Computed values

With DFT-r2SCAN, we obtain for Fe₅CoB₂ (201) (space group Pmn2₁) a surface formation energy of 2.65 J/m².